{"formula": "Ga5Al7", "sg": "C2/m", "case": "neutral Ga vacancy (next to 8 Al and 4 Ga), 36-atom cell", "xc": "r²SCAN", "mean radial shift ⟨Δr⟩ of the defect's first neighbours (negative if inward) [angstrom]": -0.051, "max. displacement of host atoms [angstrom]": 0.173}
{"formula": "tetragonal Nb2 Pt1 Si2", "sg": "P4/mbm", "case": "neutral v_Si center, 30-site supercell", "xc": "r²SCAN", "mean radial shift ⟨Δr⟩ of the defect's first neighbours (negative if inward) [angstrom]": -0.071, "max. displacement of host atoms [angstrom]": 0.152}
{"formula": "trigonal C3 Cr1 Ta2", "sg": "P-3m1", "case": "neutral Cr_Ta center (site 1 of 3), 48-site supercell", "xc": "r²SCAN", "mean radial shift ⟨Δr⟩ of the defect's first neighbours (negative if inward) [angstrom]": -0.026, "max. displacement of host atoms [angstrom]": 0.048}
{"formula": "Zr4CoNi", "sg": "I422", "case": "neutral Co-on-Ni antisite, 24-atom cell", "xc": "r²SCAN", "mean radial shift ⟨Δr⟩ of the defect's first neighbours (negative if inward) [angstrom]": -0.012, "max. displacement of host atoms [angstrom]": 0.043}
{"formula": "monoclinic O8 Si1 Ti3", "sg": "Cm", "case": "neutral v_O center (site 3 of 8), 36-site supercell", "xc": "r²SCAN", "mean radial shift ⟨Δr⟩ of the defect's first neighbours (negative if inward) [angstrom]": 0.279, "max. displacement of host atoms [angstrom]": 0.289}
{"formula": "monoclinic Cl1 Cs1 F2", "sg": "C2/m", "case": "neutral v_Cl center, 32-site supercell", "xc": "r²SCAN", "mean radial shift ⟨Δr⟩ of the defect's first neighbours (negative if inward) [angstrom]": 0.229, "max. displacement of host atoms [angstrom]": 0.232}
{"formula": "hexagonal Au1 Ga3 Mg3 Pd2", "sg": "P-62m", "case": "neutral Au_Ga center, 27-site supercell", "xc": "r²SCAN", "mean radial shift ⟨Δr⟩ of the defect's first neighbours (negative if inward) [angstrom]": 0.017, "max. displacement of host atoms [angstrom]": 0.196}
{"formula": "rhombohedral Mg1 Pb3 S3 Se1", "sg": "R3m", "case": "neutral v_Se center, 32-site supercell", "xc": "r²SCAN", "mean radial shift ⟨Δr⟩ of the defect's first neighbours (negative if inward) [angstrom]": -0.121, "max. displacement of host atoms [angstrom]": 0.158}
{"formula": "InAlPSb", "sg": "P3m1", "case": "neutral Sb-on-P antisite, 36-atom cell", "xc": "r²SCAN", "mean radial shift ⟨Δr⟩ of the defect's first neighbours (negative if inward) [angstrom]": 0.202, "max. displacement of host atoms [angstrom]": 0.220}
{"formula": "hexagonal KCrO2 (potassium chromite)", "sg": "P63/mmc", "case": "neutral v_Cr center, 32-site supercell", "xc": "GGA-PBEsol", "remark": "not the ground state", "mean radial shift ⟨Δr⟩ of the defect's first neighbours (negative if inward) [angstrom]": 0.178, "max. displacement of host atoms [angstrom]": 0.220}
{"formula": "Ba2Au3Cu", "sg": "Fmmm", "case": "neutral Ba vacancy (next to 10 Au and 2 Cu), 36-atom cell", "xc": "r²SCAN", "mean radial shift ⟨Δr⟩ of the defect's first neighbours (negative if inward) [angstrom]": 0.013, "max. displacement of host atoms [angstrom]": 0.090}
{"formula": "tetragonal Ga1 Mo1 Nb1 Ti1", "sg": "P4mm", "case": "neutral Ti_Nb center, 32-site supercell", "xc": "r²SCAN", "mean radial shift ⟨Δr⟩ of the defect's first neighbours (negative if inward) [angstrom]": -0.010, "max. displacement of host atoms [angstrom]": 0.028}